First-principles data

formula; symmetry; system; functional; remark; result
amorphous SiO2 surface with an OH density of 4.1 nm⁻²; -; "reaction [C2H3O2]* + Ru(EtCp)(NC4H4) → EtCp* + [C2H3O2]Ru(NC4H4) (Ru(EtCp)(NC4H4) = (ethylcyclopentadienyl)(pyrrolyl)ruthenium) at a full inhibitor layer of acetic acid (bound by AcOH + OH* → C2H3O2* + H2O; 3.4 per nm²), 1.45 nm² cell"; optB88-vdW//r2SCAN+rVV10; "not checked against measurements; one patch of a glass that a learned potential made; the slab has a lower form"; reaction energy (from the separated reactants to the separated products) 2.39 eV
indium phosphide (InP); F-43m, no. 216; ordered alloy with Sc substituting for 1 of 8 In atoms, neutral In7ScP8 cell of symmetry F-43m, in tension along [111], other stresses relaxed; DFT-r2SCAN; -; "transverse strain (perpendicular to the load and to [1-10], at 1% tensile strain) -0.3 %; transverse strain (perpendicular to the load and to [1-10], at 2.5% tensile strain) -0.6 %; transverse strain (perpendicular to the load and to [1-10], at 5% tensile strain) -1.2 %; transverse strain (perpendicular to the load and to [1-10], at 7.5% tensile strain) -1.7 %; transverse strain (perpendicular to the load and to [1-10], at 10% tensile strain) -2.1 %; transverse strain (perpendicular to the load and to [1-10], at 12.5% tensile strain) -2.4 %"
the aqueous cleavage of the Si-O bond of Si(CH3)2(OH)-OSiH3 (a cluster model of a low-k organosilicate) by water; -; 3 further explicit waters, in pure water, associative path; LC-ωPBE-D3(BJ)/SMD//B3LYP-D4; this method missed its lab check; "Gibbs energy of the reactant complex relative to the separated reactants (25 °C) 16.9 kJ/mol; Gibbs energy of the intermediate relative to the separated reactants (adduct, 25 °C) 130.0 kJ/mol; Gibbs energy of the product complex relative to the separated reactants (25 °C) 29.4 kJ/mol"
dissociative attachment process e + SnHF2 → H + SnF2⁻ in the gas phase; -; -; PBE0-D3(BJ)//ωB97X-D3(BJ); not checked against measurements; thermochemical threshold energy at 0 K -0.30 eV
SiH2* → SiH* + H* on the Si-terminated NiSi2(111) surface; -; -; rev-vdW-DF2; not checked against measurements; reaction energy (each species adsorbed separately) -0.10 eV
reaction Sc(Me-amd)3(g) + 3 [Al(CH3)2Cl]2(g) → Al3Sc(s) + 3 Al(CH3)Cl2(g) + 3 CH3CHNCH3(g) + 9/2 C2H4(g) + 3 HCN(g) + 6 H2(g); -; Me-amd: N,N'-dimethylacetamidinate; optB88-vdW//rev-vdW-DF2; this method missed its lab check, putting depositions too far uphill; "electronic reaction energy 17.58 eV; reaction free energy with each gas at 1 bar (200 °C) 5.93 eV; reaction free energy with each gas at 1 bar (300 °C) 3.86 eV; reaction free energy with each gas at 1 bar (400 °C) 1.80 eV"
a bilayer of H-MoSTe (S-Mo-Te from the bottom) on WSe2 in AbA BaB stacking; -; sites lettered from the bottom, anions in capitals, strained to a common lattice; rev-vdW-DF2 in Quantum ESPRESSO on VASP's geometries; "not checked against measurements; a Janus layer's step is sensitive to this code's pseudopotentials"; electrostatic potential step (vacuum above minus below) 1320.9 mV
clean TiN(100); -; "(2,4-dimethylpentadienyl)(ethylcyclopentadienyl)ruthenium adsorbed on a full inhibitor layer of butanal (bound by butanal → C4H7O* + ½ H2; 5.6 per nm²), 1.78 nm² cell"; rev-vdW-DF2//r2SCAN+rVV10; not checked against measurements; molecular adsorption energy (negative if bound) -0.52 eV
aqueous Si–Ge cleavage reaction between HF2⁻ and Si(OSiH3)3-GeH3 (a molecular model of SiGe with a native oxide overlayer); -; 3 further explicit waters, etchant at 1 mol/L, associative path; ωB97M-V/C-PCM//B3LYP-D4; "this method missed its lab check; the change with temperature is unreliable; B3LYP-D4 and ωB97M-V disagree, so the saddle may be misplaced; ωB97M-V's barriers for Ge and SiGe are far above those from measured etch rates"; log10 of the Eyring rate per bond in s⁻¹ (80 °C, 1 mol/L of etchant) 1.7
transition state in the aqueous cleavage of the Mo-O bond of MoO2(OH)-OMoO2OH (a cluster model of MoO3) by OH⁻; -; "3 further explicit waters, etchant at 1 mol/L, hydrolysis; at this point: Mo-O breaks"; B3LYP-D4/C-PCM; -; "Mo-O distance (bond to the leaving group) 2.913 Å; magnitude of the imaginary frequency 46 cm-1"
Si(100)-p(2×2) (clean, buckled dimers); -; Br atom (bonded to Si of the surface) of reacted HBr (split into Br (on Si) and H (on Si)), coverage 0.85 per nm²; r2SCAN ΔSCF on r2SCAN+rVV10 geometries; "not checked against measurements; other products may be lower"; "core-level Br 3d5/2 binding-energy shift (relative to Br bonded to H in gaseous HBr) -3.19 eV; initial-state part of the Br 3d5/2 shift (relative to Br bonded to H in gaseous HBr) -0.22 eV; final-state (screening) part of the Br 3d5/2 shift (relative to Br bonded to H in gaseous HBr) -2.97 eV"
bare (0001) face of ruthenium; -; "tetrakis(dimethylamido)titanium adsorbed on a full inhibitor layer of bis(dimethylamino)dimethylsilane (bound by SiMe2(NMe2)2 → SiC6H17N2* + ½ H2; 1.9 per nm²), less one molecule per cell,, 1.57 nm² cell"; transition-state theory on rev-vdW-DF2//r2SCAN+rVV10; "not checked against measurements; it binds more strongly between the inhibitors; rates may be too high at low temperature; with estimated vibrations"; "Arrhenius activation energy of molecular desorption (250 °C) 0.89 eV; log10 of the rate constant of molecular desorption in s⁻¹ (150 °C) 8.3; log10 of the rate constant of molecular desorption in s⁻¹ (250 °C) 10.3; log10 of the rate constant of molecular desorption in s⁻¹ (350 °C) 11.7"